First-principles data

[PBEsol] MoSe2, 2D sheet, biaxial strain ε∥ = +2.25%: electron affinity = 4.11 eV
[PBE] HfSnS4, 2D sheet, using the TiSnS4 cell parameters: electron affinity = 6.18 eV